Calculated properties

amorphous Ga-Zn mixed oxide with a molar Ga-to-Zn ratio of 1:1, Zn atom (with a share of the trapped electrons; neighbours O at 1.90 and 2.01 Å; nearest metal Zn at 2.38 Å; 1.88 Å from the defect) at an O vacancy (charge 0; the missing O was bonded to 4 Zn; nearest metals Zn at 1.8 Å, Zn at 1.8 Å, Zn at 1.9 Å, Zn at 3.0 Å and Ga at 3.3 Å) by r2SCAN (remark: not checked against measurements; a learned potential made the glass; with the core hole its sign may differ) -> initial-state Zn 1s core-level shift (CLS) from the mean Zn binding energy in the defect-free film 0.93 eV, ΔE_B(Zn 1s, initial state) with respect to the same site in the defect-free cell 0.55 eV
clean α-MoO3(010), ligand transfer O* + SOF2 → O-SOF* + F*, which hands F to a top Mo atom (originally bonded to 6 O), 1.29 nm² surface cell by r2SCAN+rVV10 (remark: the slab may be too thin) -> TS Bader partial charge on the reacting Mo atom 2.86 e, TS Bader partial charge on the reacting O atom -0.83 e, TS Bader partial charge on the reacting S atom 2.41 e, TS Bader partial charge on the reacting F atom -0.65 e
clean m-HfO2(001), Cl atom (in Cl4Ta; bonded to Ta, and to Hf of the surface; one of 2 alike) of reacted TaCl5 (split into Cl4Ta (on Hf and O) and Cl (on Hf)), adsorbate coverage of 0.95 per nm² by HSE06 ΔSCF on r2SCAN+rVV10 geometries (remark: not checked against measurements; the surface is metastable, as it has a lower form; other products may be lower) -> Cl 2p3/2 BE shift from the 5-atom average of Cl bonded to Ta in gas-phase TaCl5 -1.31 eV
Pd (Fm-3m), in tension along [100], other stresses relaxed by r2SCAN (remark: a lower, probably false magnetic state was set aside) -> deformation energy ΔE at 1% strain in tension 0.3 meV/atom, deformation energy ΔE at 2.5% strain in tension 2.0 meV/atom, deformation energy ΔE at 5% strain in tension 8.1 meV/atom
Sr adatom on free-standing O-doped 1H-MoSe2 monolayer (one upper-face Se replaced by O) by HSE06+rVV10 on r2SCAN+rVV10 geometries (remark: not checked against measurements; assumes that the spin changes freely) -> activation energy for passing through the sheet from above, starting from the landing site 4.91 eV, crossing barrier from the lower face to the upper face, with the landed adatom as initial state 3.72 eV
amorphous In-Zn oxide (In:Zn = 1:5), Zn atom (with a share of the trapped electrons; neighbours O at 2.05, 2.08 and 2.34 Å; H at 2.16 Å; nearest metal Zn at 2.52 Å; 1.7 Å from the defect) at an O vacancy holding one H (charge -1; as H on metal; the missing O was bonded to 1 In and 3 Zn; nearest metals Zn at 1.7 Å, Zn at 1.9 Å, In at 2.1 Å, Zn at 2.6 Å and Zn at 2.9 Å) by r2SCAN ΔSCF (remark: not checked against measurements; a learned potential made the glass; it may ionize in a larger cell; metals trap two of the electrons, and in HSE06 such forms are almost never as stable as charge +1; without the cell's charged background, about 0.2 eV higher per unit of positive charge) -> ΔE_B(Zn 2p) with respect to the pristine-film Zn average -0.21 eV
gas-phase reaction HfCpCl3 + Si(OH)(OSiH3)3 → HfCp(OH)Cl2 + SiCl(OSiH3)3, second reactant: a molecular model of a lone silanol; surface modeled: silica by ωB97M-V//ωB97X-D3(BJ) (remark: not checked against measurements) -> Gibbs free energy change for the reaction at 200 °C and 1 bar 40.7 kJ mol⁻¹, Gibbs free energy change for the reaction at 300 °C and 1 bar 41.0 kJ mol⁻¹, Gibbs free energy change for the reaction at 400 °C and 1 bar 41.3 kJ mol⁻¹
4H-SiC (P63mc), Si on C's site next to vanadium (V, which isn't a vacancy) on Si's site, 4H polytype, charge -1, spin 1, on the quasi-cubic site of C and the quasi-cubic site of Si, about C3v symmetry, nucleus: V with 4 C at 2.00 to 2.42 Å and 4 Si at 2.28 to 2.65 Å, part of the defect and with the most spin by r2SCAN on HSE06 geometries -> spin-up minus spin-down electron count in the atom's Voronoi cell 1.609 electrons
Si(111), with one OH on each top Si atom, ordered monolayer of the aminosilane C8H21NSi (O-H* + R-SiMe2(NMe2) → O-SiMe2R* + HNMe2, R = butyl), 3.13 molecules per square nanometre, with 2 in the computational cell by rev-vdW-DF2 (remark: this kind of calculation missed its lab check; such changes were mostly too negative) -> ΔWF upon coating (vacuum-level offset, band bending not included) -0.39 eV
MoF6 adsorbed on a silicon-terminated Mo3Si(110) slab precovered with 17.7 molybdenum atoms per nm², surface cell area 1.35 nm² by rev-vdW-DF2 (remark: it may split as it lands) -> d_min(Mo_ads-Mo_surf) 2.97 angstrom, shortest adsorbate-to-substrate F–Mo bond distance 1.99 angstrom, longest Mo-F bond length in the adsorbate 2.28 angstrom
amorphous InGaZnO4 cooled from the melt at 3 K/ps, O atom (bonded to 4 In; to 3 In without the defect; 3.93 Å from the defect) at an O vacancy (charge +2; the missing O was bonded to 2 In and 2 Zn; nearest metals Zn at 2.1 Å, In at 2.2 Å, In at 2.3 Å, Zn at 2.5 Å and Ga at 2.7 Å) by r2SCAN (remark: such values missed their lab check; a learned potential made the glass; includes a lasting rearrangement of the glass) -> ¹⁷O quadrupolar coupling constant C_Q 2.85 MHz, quadrupole asymmetry parameter η 0.54
α-quartz silicon(IV) oxide, vacant oxygen site neighboring a fluorine substitutional on oxygen, net magnetization 0 μB (q = +3), 1 μB (q = +2), metastable geometry for q = +3 by DD-r2SCAN (remark: one charge is never the lowest (negative U); the pair isn't bound at some charges; an unsure charge correction; such values missed their lab check) -> relaxation energy in charge state +3, from the equilibrium geometry of charge state +2 2.65 eV, relaxation energy in charge state +2, from the equilibrium geometry of charge state +3 3.39 eV
amorphous In-Ga-Zn oxide (In:Ga:Zn = 4:2:3), O atom (neighbours Ga at 1.86 Å (which has 3 O), Zn at 2.04 Å (4 O), In at 2.21 Å (5 O), In at 2.29 Å (6 O); 3.42 Å from the defect) at an O vacancy holding one H (charge 0; as H on metal; the missing O was bonded to 1 In, 1 Ga and 2 Zn; nearest metals Zn at 1.8 Å, Ga at 1.9 Å, Zn at 2.1 Å, In at 2.6 Å and Zn at 3.3 Å) by r2SCAN (remark: a learned potential made the glass; it may ionize in a larger cell; this form is never the stable one in HSE06) -> s-channel spin population in the atom's projector augmented-wave sphere 0.010 electrons, α minus β p-electron population in the atom's PAW sphere 0.037 electrons
amorphous Ga-Zn mixed oxide with a molar Ga-to-Zn ratio of 2:1, Ga atom (bonded to 4 O; 4.00 Å from the defect) at interstitial H (charge +1; as a hydroxyl; nearest metals Ga at 2.3 Å, Zn at 2.5 Å, Zn at 2.5 Å, Ga at 2.9 Å and Ga at 3.1 Å) by HSE06 on r2SCAN geometries (remark: such values missed their lab check; a learned potential made the glass) -> ⁷¹Ga NMR quadrupolar coupling parameter C_Q -10.9 MHz
monoclinic zirconium(IV) oxide (P21/c), sulfur substitutional on oxygen, charge -1, spin 1/2, on the O site with 3 Zr at a mean 2.09 Å, about C1 symmetry, nucleus: Zr with 7 O at 2.03 to 2.32 Å, 4.0 Å from the atom with the most spin by r2SCAN on HSE06 geometries (remark: hardly checked against measurements for such a metal; much of the isotropic part may be the PAW potential's error; the isotropic part is numerically unsure by about 3 MHz; the orbital term is left out, and may be large; the isotropic part lacks core polarization; in a test radical the isotropic part was over 25% off the all-electron value) -> isotropic ⁹¹Zr HFCC 3.76 MHz
MgO (Fm-3m), Fe on Mg's site, charge -1, spin 3/2, about D2h symmetry, nucleus: Fe with 6 O at 2.22 to 2.23 Å, part of the defect and with the most spin by DD-PBE0 on HSE06 geometries -> spin-up minus spin-down electron count in the atom's Voronoi cell 2.867 electrons
amorphous In-Ga-Zn-O (In:Ga:Zn = 1:3:2), Ga atom (bonded to 4 O; 3.71 Å from the defect) at interstitial H (charge +1; as a hydroxyl; nearest metals Ga at 2.4 Å, Zn at 2.6 Å, In at 3.0 Å, Ga at 3.1 Å and Zn at 3.3 Å) by HSE06 on r2SCAN geometries (remark: such values missed their lab check; a learned potential made the glass) -> ⁷¹Ga NMR quadrupolar coupling parameter C_Q -16.0 MHz
amorphous Ga-Zn oxide (Ga:Zn = 5:1), H atom (no metal; nearest O at 2.08 and 2.44 Å) with the most spin in its sphere at interstitial H (charge 0; as unbonded H; nearest metals Zn at 2.4 Å, Ga at 2.6 Å, Ga at 2.7 Å, Ga at 2.7 Å and Ga at 2.8 Å) by LAK on r2SCAN geometries (remark: a learned potential made the glass; this form is never the stable one in HSE06) -> A_iso(¹H) 1260 MHz, smallest-magnitude principal value of the ¹H hyperfine tensor 1255 MHz, principal ¹H hyperfine coupling constant of intermediate magnitude 1262 MHz, principal ¹H hyperfine coupling constant of greatest magnitude 1263 MHz
clean (0001) surface of β-Si3N4, Cl atom (in Cl4Si2; bonded to Si, and to Si of the surface; Cl-Si 2.41 Å, Cl-surface Si 2.15 Å; one of 2 alike) of reacted Si2Cl6 (split into Cl4Si2 (on N and Si) and 2 × Cl (on Si)), adsorbate coverage of 0.67 per nm² by r2SCAN on r2SCAN+rVV10 geometries (remark: the surface is metastable, as it has a lower form; other products may be lower) -> ground-state QTAIM charge of Cl -0.74 e, q_Bader(Cl) with the core hole (hole charge included) -0.05 e, gain in QTAIM electron population of the adsorbate due to the core hole (exaggerates the charge transfer) 0.24, highest minus lowest initial-state Cl 2p3/2 core-level shift (CLS) among like atoms 0.20 eV
cadmium(II) telluride (CdTe) (F-43m), Na substituting for Cd at the Te core of a 30° Shockley partial, Burgers vector 1/6⟨112⟩ on the (111) glide plane, line ∥ ⟨110⟩, lowest core energy found, defect spacing 18.5 Å along the line by r2SCAN -> shortest interatomic distance from Na in the bulk crystal (charge state -1) 2.95 angstrom, Lowdin charge of Na, bulk defect in charge state -1 0.60 e
polar orthorhombic HfO2 (space group 29) with cation-site Mg at 6.25% and compensating O vacancies on 3.12% of the O sublattice, in-plane lattice fixed to the polar phase's (111) plane at -2% biaxial strain, most stable orientation of this phase, one Hf30Mg2O62 special quasirandom structure by r2SCAN+rVV10 (remark: not checked against measurements) -> shortest axis of the pseudocubic unit cell 4.994 angstrom, intermediate-length cell edge in the pseudocubic setting 5.019 angstrom, max(a_pc, b_pc, c_pc) 5.172 angstrom
bare Mo(110), band of the bend of OH bonded to three Mo (the lower in wavenumber of 2 such; one mode per cell) at the reacting site before the step OH* → O* + H* (earlier: OH is adsorbed alone), 1.1 nm² cell by PBEsol (remark: not checked against measurements) -> IR intensity per cell from the dynamic dipole normal to the surface 0.9 km/mol
wurtzite gallium mononitride, magnesium substitutional on gallium neighboring a boron substitutional on gallium, charge 0, spin 1/2, about C1 symmetry, nucleus: Ga with 4 N at 1.92 to 1.94 Å, 1.94 Å from the atom with the most spin by HSE06 (remark: the isotropic part lacks core polarization) -> ⁶⁹Ga principal hyperfine coupling constant (smallest in magnitude) -88.8 MHz, intermediate-magnitude principal value of the ⁶⁹Ga hyperfine tensor -96.7 MHz, largest-magnitude principal value of the ⁶⁹Ga hyperfine tensor -100 MHz
Co(CO)2(NO)(a) → Co(CO)(NO)(a) + CO(a), CoSi2(110), Co/Si termination by rev-vdW-DF2 (remark: this method puts whole depositions too far uphill) -> reaction energy E_rxn, non-interacting separate adsorbates -0.45 eV
w-aluminium nitride, zirconium substitutional on aluminum neighboring a titanium substitutional on aluminum, charge 0, spin 1, about Cs symmetry, nucleus: Zr with 5 N at 2.03 to 2.70 Å, part of the defect, 2.81 Å from the atom with the most spin by PBEsol on HSE06 geometries (remark: the ground state is unsure) -> spin-up minus spin-down electron count in the atom's Voronoi cell 0.434 electrons
transition state of the gas-phase ligand exchange Sc(Me-amd)Cp2 + SiH2Cl2 → ScCp2Cl + SiH2ClN(C(CH3)(NCH3))(CH3), singlet path, step 2 of 2; Me-amd: N,N'-dimethylacetamidinate by ωB97X-D3(BJ) -> absolute value of the imaginary frequency 114 1/cm, Hirshfeld fragment charge (first reactant) 0.20 e
Nb on Mo's site beside C on S's site in free-standing monolayer 2H-MoS2 by dielectric-dependent range-separated hybrid r2SCAN (remark: a charge is only barely stable) -> stable charge state at midgap Fermi level -1 e, maximum stable defect charge q_max 1 e, lowest accessible stable charge state q -2 e
ordered GeSe0.75S0.25 (P-1), phosphorus substitutional on sulfur, chemically ordered alloy by r2SCAN+rVV10 -> Bader charge on P for defect charge state q = -1 -0.81 e
Al2Sc (Fd-3m), freestanding nanowire (growth direction [110], diameter 0.95 nm), modeled as a periodic Al14Sc7 cell of 21 atoms by RPBE on rescaled r2SCAN geometries (remark: this method missed its lab check on elements' work functions) -> WF 3.77 eV
bixbyite diindium trioxide, nitrogen substitutional on oxygen neighboring a germanium substitutional on indium, global-minimum configuration found for each charge state by DD-r2SCAN (remark: its two charges lie on unlike sites or axes; not checked against measurements) -> transition level (3+/0) above E_v 1.96 eV, pressure derivative of the (+3/0) level position above the valence-band maximum -26 meV/GPa, pressure coefficient of E_C − ε(+3/0) 62 meV/GPa
free-standing (101)-oriented anatase TiO2 film (I41/amd, 6 cation layers thick), bare 2×1 supercell of 39 Å² with 1 Ca substituting for Ti and 1 O vacancy, dopants in cation layer 2 from the surface by one-shot HSE06 on r2SCAN+rVV10 orbitals and geometries (remark: the same calculation in r2SCAN+rVV10 missed its lab check) -> Ca dopant segregation energy referenced to the mid-film position, negative for favorable segregation -0.070 eV per Ca
cubic yttrium sesquioxide (Ia-3), silicon substitutional on yttrium neighboring a silicon substitutional on yttrium, charge +2, on the Y site with 6 O at 2.25 to 2.33 Å, atom: Si with 4 O at 1.66 to 1.69 Å, part of the defect by HSE06 ΔSCF on r2SCAN geometries (remark: such values missed their lab check; the frozen core may make Si's shifts 10 to 20% too large) -> Si 2p core-level shift with respect to Si_Y in the +1 charge state 0.00 eV